{"formula": "amorphous Ga2O3", "case": "O atom (bonded to 3 Ga; 3.26 Å from the defect) at interstitial H (charge -1; as H on metal; nearest metals Ga at 1.5 Å, Ga at 2.6 Å, Ga at 2.6 Å, Ga at 2.7 Å and Ga at 3.4 Å)", "xc": "r2SCAN meta-GGA", "remark": "not checked against measurements; a learned potential made the glass; usually not the lowest form at this charge; without the cell's charged background, about 0.2 eV higher per unit of positive charge; with the core hole its sign may differ", "initial-state O 1s binding-energy shift (relative to its element's mean in the defect-free film) [eV]": 0.54, "initial-state O 1s binding-energy shift (relative to the same atom without the defect) [eV]": 0.09}
{"formula": "In-Ga-Zn oxide (amorphous, 1:3:2 metal atomic ratio)", "case": "O atom (neighbours Ga at 1.94 Å (which has 4 O), Zn at 1.98 Å (4 O), Ga at 1.99 Å (6 O); 2.19 Å from the defect) at an O vacancy (charge 0; the missing O was bonded to 3 Ga; nearest metals Ga at 1.6 Å, Ga at 2.5 Å, Zn at 2.6 Å, Ga at 2.6 Å and Ga at 3.3 Å)", "xc": "r2SCAN meta-GGA", "remark": "not checked against measurements; a learned potential made the glass; with the core hole its sign may differ", "initial-state O 1s binding-energy shift (relative to its element's mean in the defect-free film) [eV]": 0.18, "initial-state O 1s binding-energy shift (relative to the same atom without the defect) [eV]": 0.73}
{"formula": "amorphous ternary oxide containing gallium and zinc in a mole ratio of 5 to 1", "case": "O atom (bonded to 3 Ga; 3.55 Å from the defect) at interstitial H (charge -1; as H on metal; nearest metals Ga at 1.6 Å, Ga at 2.3 Å, Ga at 2.6 Å, Ga at 3.0 Å and Ga at 3.2 Å)", "xc": "r2SCAN meta-GGA", "remark": "not checked against measurements; a learned potential made the glass; usually not the lowest form at this charge; without the cell's charged background, about 0.2 eV higher per unit of positive charge; with the core hole its sign may differ", "initial-state O 1s binding-energy shift (relative to its element's mean in the defect-free film) [eV]": 0.33, "initial-state O 1s binding-energy shift (relative to the same atom without the defect) [eV]": -0.18}
{"formula": "amorphous ternary oxide containing indium and gallium in a mole ratio of 2 to 1", "case": "O atom (bonded to 4 In; 2.63 Å from the defect) at an O vacancy holding one H (charge -1; as H on metal; the missing O was bonded to 4 In; nearest metals In at 2.1 Å, In at 2.2 Å, In at 2.3 Å, In at 2.4 Å and Ga at 2.7 Å)", "xc": "r2SCAN meta-GGA", "remark": "not checked against measurements; a learned potential made the glass; it may ionize in a larger cell; metals trap two of the electrons, and in HSE06 such forms are almost never as stable as charge +1; without the cell's charged background, about 0.2 eV higher per unit of positive charge; with the core hole its sign may differ", "initial-state O 1s binding-energy shift (relative to its element's mean in the defect-free film) [eV]": -0.35, "initial-state O 1s binding-energy shift (relative to the same atom without the defect) [eV]": -0.08}
{"formula": "amorphous ternary oxide containing indium and zinc in a mole ratio of 1 to 1", "case": "O atom (bonded to 4 In; 3.60 Å from the defect) at interstitial H (charge -1; as a hydroxyl; nearest metals In at 2.6 Å, In at 2.7 Å, In at 3.2 Å, In at 3.2 Å and In at 3.4 Å)", "xc": "r2SCAN meta-GGA", "remark": "not checked against measurements; a learned potential made the glass; it may ionize in a larger cell; metals trap two of the electrons, and in HSE06 such forms are almost never as stable as charge +1; without the cell's charged background, about 0.2 eV higher per unit of positive charge; with the core hole its sign may differ", "initial-state O 1s binding-energy shift (relative to its element's mean in the defect-free film) [eV]": -0.14, "initial-state O 1s binding-energy shift (relative to the same atom without the defect) [eV]": -0.13}
{"formula": "amorphous In-Ga-Zn oxide (In:Ga:Zn = 1:4:1)", "case": "O atom (bonded to 3 Ga and 1 Zn; 2.68 Å from the defect) at an O vacancy (charge +2; the missing O was bonded to 1 In, 1 Ga and 1 Zn; nearest metals Zn at 2.2 Å, In at 2.4 Å, Ga at 2.7 Å, Ga at 3.2 Å and Ga at 3.8 Å)", "xc": "r2SCAN meta-GGA", "remark": "not checked against measurements; a learned potential made the glass; without the cell's charged background, about 0.2 eV higher per unit of positive charge; with the core hole its sign may differ", "initial-state O 1s binding-energy shift (relative to its element's mean in the defect-free film) [eV]": 0.72, "initial-state O 1s binding-energy shift (relative to the same atom without the defect) [eV]": 0.48}
{"formula": "amorphous In-Ga oxide (In:Ga = 1:5)", "case": "O atom (bonded to 3 Ga; 1.73 Å from the defect) at interstitial H (charge +1; as a hydroxyl; nearest metals Ga at 2.3 Å, In at 2.4 Å, Ga at 2.5 Å, In at 2.7 Å and Ga at 2.8 Å)", "xc": "r2SCAN meta-GGA", "remark": "not checked against measurements; a learned potential made the glass; without the cell's charged background, about 0.2 eV higher per unit of positive charge; with the core hole its sign may differ", "initial-state O 1s binding-energy shift (relative to its element's mean in the defect-free film) [eV]": 1.08, "initial-state O 1s binding-energy shift (relative to the same atom without the defect) [eV]": 0.31}
{"formula": "In-Ga-Zn oxide (amorphous, 3:2:1 metal atomic ratio)", "case": "O atom (bonded to 3 In and 1 Zn; 3.31 Å from the defect) at interstitial H (charge -1; as H on metal; nearest metals Zn at 1.6 Å, In at 1.9 Å, In at 2.8 Å, Ga at 3.1 Å and In at 3.4 Å)", "xc": "r2SCAN meta-GGA", "remark": "not checked against measurements; a learned potential made the glass; usually not the lowest form at this charge; includes a lasting rearrangement of the glass; without the cell's charged background, about 0.2 eV higher per unit of positive charge; with the core hole its sign may differ", "initial-state O 1s binding-energy shift (relative to its element's mean in the defect-free film) [eV]": -0.23, "initial-state O 1s binding-energy shift (relative to the same atom without the defect) [eV]": 0.02}
{"formula": "amorphous ternary oxide containing gallium and zinc in a mole ratio of 2 to 1", "case": "O atom (bonded to 2 Ga and 1 Zn; 3.75 Å from the defect) at interstitial H (charge -1; as a hydroxyl; nearest metals Ga at 2.5 Å, Zn at 2.5 Å, Zn at 2.5 Å, Zn at 2.6 Å and Ga at 2.7 Å)", "xc": "r2SCAN meta-GGA", "remark": "not checked against measurements; a learned potential made the glass; metals trap two of the electrons; includes a lasting rearrangement of the glass; without the cell's charged background, about 0.2 eV higher per unit of positive charge; with the core hole its sign may differ", "initial-state O 1s binding-energy shift (relative to its element's mean in the defect-free film) [eV]": 0.03, "initial-state O 1s binding-energy shift (relative to the same atom without the defect) [eV]": 0.15}
{"formula": "amorphous ternary oxide containing indium and zinc in a mole ratio of 2 to 1", "case": "O atom (bonded to 4 In; 3.34 Å from the defect) at interstitial H (charge -1; as a hydroxyl; nearest metals Zn at 2.4 Å, In at 2.8 Å, In at 2.9 Å, In at 3.0 Å and In at 3.1 Å)", "xc": "r2SCAN meta-GGA", "remark": "not checked against measurements; a learned potential made the glass; metals trap two of the electrons, and in HSE06 such forms are almost never as stable as charge +1; without the cell's charged background, about 0.2 eV higher per unit of positive charge; with the core hole its sign may differ", "initial-state O 1s binding-energy shift (relative to its element's mean in the defect-free film) [eV]": -0.01, "initial-state O 1s binding-energy shift (relative to the same atom without the defect) [eV]": -0.08}
{"formula": "In-Ga-Zn oxide (amorphous, 1:3:6 metal atomic ratio)", "case": "O atom (bonded to 2 In and 2 Zn; 2.69 Å from the defect) at an O vacancy holding one H (charge +1; as H on metal; the missing O was bonded to 3 In and 1 Zn; nearest metals In at 2.2 Å, In at 2.5 Å, Zn at 2.5 Å, In at 2.5 Å and In at 3.0 Å)", "xc": "r2SCAN meta-GGA", "remark": "not checked against measurements; a learned potential made the glass; without the cell's charged background, about 0.2 eV higher per unit of positive charge; with the core hole its sign may differ", "initial-state O 1s binding-energy shift (relative to its element's mean in the defect-free film) [eV]": 0.52, "initial-state O 1s binding-energy shift (relative to the same atom without the defect) [eV]": 0.31}
{"formula": "amorphous In-Zn oxide (In:Zn = 5:1)", "case": "O atom (bonded to 3 In and 1 Zn; 2.29 Å from the defect) at an O vacancy holding one H (charge -1; as H on metal; the missing O was bonded to 4 In; nearest metals In at 1.7 Å, In at 2.4 Å, In at 2.4 Å, In at 2.8 Å and Zn at 3.4 Å)", "xc": "r2SCAN meta-GGA", "remark": "not checked against measurements; a learned potential made the glass; metals trap two of the electrons, and in HSE06 such forms are almost never as stable as charge +1; without the cell's charged background, about 0.2 eV higher per unit of positive charge; with the core hole its sign may differ", "initial-state O 1s binding-energy shift (relative to its element's mean in the defect-free film) [eV]": -0.20, "initial-state O 1s binding-energy shift (relative to the same atom without the defect) [eV]": 0.24}
{"formula": "In-Ga-Zn oxide (amorphous, 1:2:1 metal atomic ratio)", "case": "O atom (bonded to 2 Ga and 2 Zn; 3.38 Å from the defect) at an O vacancy holding two H (charge +2; as one H on metal and a hydroxyl; the missing O was bonded to 2 Ga and 1 Zn; nearest metals Ga at 1.7 Å, Zn at 2.1 Å, Ga at 2.9 Å, Ga at 3.1 Å and Zn at 3.3 Å)", "xc": "r2SCAN meta-GGA", "remark": "not checked against measurements; a learned potential made the glass; includes a lasting rearrangement of the glass; without the cell's charged background, about 0.2 eV higher per unit of positive charge; with the core hole its sign may differ", "initial-state O 1s binding-energy shift (relative to its element's mean in the defect-free film) [eV]": 0.07, "initial-state O 1s binding-energy shift (relative to the same atom without the defect) [eV]": 0.27}
{"formula": "amorphous Ga-Zn oxide (Ga:Zn = 1:1)", "case": "O atom (bonded to 2 Ga and 2 Zn; 2.62 Å from the defect) at an O vacancy (charge +2; the missing O was bonded to 2 Ga and 1 Zn; nearest metals Ga at 1.6 Å, Ga at 2.0 Å, Zn at 2.0 Å, Zn at 3.0 Å and Zn at 3.4 Å)", "xc": "r2SCAN meta-GGA", "remark": "not checked against measurements; a learned potential made the glass; includes a lasting rearrangement of the glass; without the cell's charged background, about 0.2 eV higher per unit of positive charge; with the core hole its sign may differ", "initial-state O 1s binding-energy shift (relative to its element's mean in the defect-free film) [eV]": -0.10, "initial-state O 1s binding-energy shift (relative to the same atom without the defect) [eV]": -0.31}
{"formula": "In-Ga-Zn oxide (amorphous, 3:1:2 metal atomic ratio)", "case": "O atom (bonded to 2 In, 1 Ga and 1 Zn; 2.57 Å from the defect) at an O vacancy with one H 2.8 Å away (charge -1; as H on metal; the missing O was bonded to 2 In, 1 Ga and 1 Zn; the metals nearest to the vacant site are In at 1.5 Å, In at 2.1 Å, Zn at 2.2 Å, Ga at 2.2 Å and Ga at 3.4 Å)", "xc": "r2SCAN meta-GGA", "remark": "not checked against measurements; a learned potential made the glass; metals trap two of the electrons, and in HSE06 such forms are almost never as stable as charge +1; without the cell's charged background, about 0.2 eV higher per unit of positive charge; with the core hole its sign may differ", "initial-state O 1s binding-energy shift (relative to its element's mean in the defect-free film) [eV]": 0.39, "initial-state O 1s binding-energy shift (relative to the same atom without the defect) [eV]": 0.06}
{"formula": "amorphous InGaZnO4 of low density (4.75 g/cm³)", "case": "O atom (bonded to 2 In, 1 Ga and 1 Zn; 2.57 Å from the defect) at an O vacancy (charge +2; the missing O was bonded to 3 In and 1 Ga; nearest metals In at 2.0 Å, In at 2.2 Å, Ga at 2.4 Å, In at 2.8 Å and Zn at 3.6 Å)", "xc": "r2SCAN meta-GGA", "remark": "not checked against measurements; a learned potential made the glass; includes a lasting rearrangement of the glass; without the cell's charged background, about 0.2 eV higher per unit of positive charge; with the core hole its sign may differ", "initial-state O 1s binding-energy shift (relative to its element's mean in the defect-free film) [eV]": 0.41, "initial-state O 1s binding-energy shift (relative to the same atom without the defect) [eV]": 0.14}
{"formula": "In-Ga-Zn oxide (amorphous, 2:3:1 metal atomic ratio)", "case": "O atom (bonded to 2 In and 2 Ga; 2.45 Å from the defect) at an O vacancy holding two H (charge +2; as one H on metal and a hydroxyl; the missing O was bonded to 2 In and 2 Ga; nearest metals Ga at 1.9 Å, Ga at 2.4 Å, In at 2.5 Å, In at 3.0 Å and In at 3.4 Å)", "xc": "r2SCAN meta-GGA", "remark": "not checked against measurements; a learned potential made the glass; without the cell's charged background, about 0.2 eV higher per unit of positive charge; with the core hole its sign may differ", "initial-state O 1s binding-energy shift (relative to its element's mean in the defect-free film) [eV]": 0.69, "initial-state O 1s binding-energy shift (relative to the same atom without the defect) [eV]": 0.23}
{"formula": "amorphous ternary oxide containing indium and gallium in a mole ratio of 3 to 1", "case": "O atom (bonded to 2 In and 1 Ga; 3.90 Å from the defect) at interstitial H (charge -1; as a hydroxyl; nearest metals Ga at 2.3 Å, Ga at 2.4 Å, In at 2.8 Å, In at 3.0 Å and In at 3.1 Å)", "xc": "r2SCAN meta-GGA", "remark": "not checked against measurements; a learned potential made the glass; it may ionize in a larger cell; metals trap two of the electrons, and in HSE06 such forms are almost never as stable as charge +1; without the cell's charged background, about 0.2 eV higher per unit of positive charge; with the core hole its sign may differ", "initial-state O 1s binding-energy shift (relative to its element's mean in the defect-free film) [eV]": -0.58, "initial-state O 1s binding-energy shift (relative to the same atom without the defect) [eV]": -0.05}
{"formula": "In-Ga-Zn oxide (amorphous, 10:1:1 metal atomic ratio)", "case": "O atom (bonded to 3 In and 1 Zn; to 2 In and 1 Zn without the defect; 3.81 Å from the defect) at an O vacancy holding one H (charge +1; as H on metal; the missing O was bonded to 4 In; nearest metals In at 2.0 Å, In at 2.5 Å, In at 2.6 Å, In at 3.4 Å and In at 4.2 Å)", "xc": "r2SCAN meta-GGA", "remark": "not checked against measurements; a learned potential made the glass; without the cell's charged background, about 0.2 eV higher per unit of positive charge; with the core hole its sign may differ", "initial-state O 1s binding-energy shift (relative to its element's mean in the defect-free film) [eV]": 0.14, "initial-state O 1s binding-energy shift (relative to the same atom without the defect) [eV]": 0.12}
{"formula": "amorphous ternary oxide containing indium and gallium in a mole ratio of 1 to 2", "case": "O atom (bonded to 1 In and 2 Ga; 2.84 Å from the defect) at an O vacancy (charge +2; the missing O was bonded to 2 In and 1 Ga; nearest metals Ga at 2.1 Å, In at 2.2 Å, In at 2.4 Å, Ga at 2.9 Å and Ga at 3.4 Å)", "xc": "r2SCAN meta-GGA", "remark": "not checked against measurements; a learned potential made the glass; without the cell's charged background, about 0.2 eV higher per unit of positive charge; with the core hole its sign may differ", "initial-state O 1s binding-energy shift (relative to its element's mean in the defect-free film) [eV]": 0.01, "initial-state O 1s binding-energy shift (relative to the same atom without the defect) [eV]": 0.35}
{"formula": "amorphous Ga-Zn oxide (Ga:Zn = 1:2)", "case": "O atom (bonded to 4 Zn; 3.31 Å from the defect) at interstitial H (charge -1; as a hydroxyl; nearest metals Zn at 2.4 Å, Zn at 2.6 Å, Zn at 2.6 Å, Zn at 2.6 Å and Zn at 2.7 Å)", "xc": "r2SCAN meta-GGA", "remark": "not checked against measurements; a learned potential made the glass; metals trap two of the electrons, and in HSE06 such forms are almost never as stable as charge +1; includes a lasting rearrangement of the glass; without the cell's charged background, about 0.2 eV higher per unit of positive charge; with the core hole its sign may differ", "initial-state O 1s binding-energy shift (relative to its element's mean in the defect-free film) [eV]": -0.06, "initial-state O 1s binding-energy shift (relative to the same atom without the defect) [eV]": -0.17}
{"formula": "amorphous ternary oxide containing indium and zinc in a mole ratio of 1 to 5", "case": "O atom (neighbours Zn at 1.90 Å (which has 4 O), Zn at 1.93 Å (4 O), Zn at 1.97 Å (3 O), In at 2.22 Å (6 O); 3.11 Å from the defect) at interstitial H (charge -1; as H on metal; nearest metals Zn at 1.6 Å, In at 1.9 Å, Zn at 2.2 Å, Zn at 3.1 Å and In at 3.2 Å)", "xc": "r2SCAN meta-GGA", "remark": "not checked against measurements; a learned potential made the glass; usually not the lowest form at this charge; includes a lasting rearrangement of the glass; without the cell's charged background, about 0.2 eV higher per unit of positive charge; with the core hole its sign may differ", "initial-state O 1s binding-energy shift (relative to its element's mean in the defect-free film) [eV]": 0.10, "initial-state O 1s binding-energy shift (relative to the same atom without the defect) [eV]": 0.48}
{"formula": "amorphous In-Ga-Zn oxide (In:Ga:Zn = 2:1:3)", "case": "O atom (bonded to 1 Ga and 3 Zn; 3.02 Å from the defect) at an O vacancy holding one H (charge -1; as H on metal; the missing O was bonded to 2 In, 1 Ga and 1 Zn; nearest metals In at 2.0 Å, In at 2.2 Å, Zn at 2.5 Å, Ga at 3.0 Å and Zn at 3.1 Å)", "xc": "r2SCAN meta-GGA", "remark": "not checked against measurements; a learned potential made the glass; metals trap two of the electrons, and in HSE06 such forms are almost never as stable as charge +1; without the cell's charged background, about 0.2 eV higher per unit of positive charge; with the core hole its sign may differ", "initial-state O 1s binding-energy shift (relative to its element's mean in the defect-free film) [eV]": 0.17, "initial-state O 1s binding-energy shift (relative to the same atom without the defect) [eV]": 0.04}
{"formula": "amorphous In-Ga oxide (In:Ga = 1:1)", "case": "O atom (bonded to 2 In and 1 Ga; 3.12 Å from the defect) at an O vacancy (charge +2; the missing O was bonded to 1 In and 2 Ga; nearest metals Ga at 2.1 Å, In at 2.3 Å, Ga at 2.4 Å, Ga at 3.0 Å and In at 3.5 Å)", "xc": "r2SCAN meta-GGA", "remark": "not checked against measurements; a learned potential made the glass; without the cell's charged background, about 0.2 eV higher per unit of positive charge; with the core hole its sign may differ", "initial-state O 1s binding-energy shift (relative to its element's mean in the defect-free film) [eV]": -0.34, "initial-state O 1s binding-energy shift (relative to the same atom without the defect) [eV]": 0.10}